First-principles data

TaN (space group P-6m2, No. 187), I bound to the N vacancy, I next to 6 Ta and 8 N / PBEsol on rescaled r2SCAN geometries (remark: not checked against measurements; the small cell strains the interstitial, raising its energy; the small cell strains the trapped impurity, raising its energy) / binding energy of interstitial iodine to the vacancy excluding ZPE (positive for attraction) 8.33 eV / zero-point-corrected vacancy binding energy E$_{bind}$ of interstitial I (ZPE from r2SCAN, positive when binding is favorable) 8.33 eV
NiSi (space group Pnma, No. 62), I bound to the Si vacancy, I next to 6 Ni and 3 Si / r2SCAN (remark: not checked against measurements; the lowest interstitial has a host atom off its site, which may take a high barrier to reach; the small cell strains the interstitial, raising its energy) / binding energy of interstitial iodine to the vacancy excluding ZPE (positive for attraction) 4.40 eV / interstitial I–vacancy binding energy including zero-point energy (positive = attractive) 4.40 eV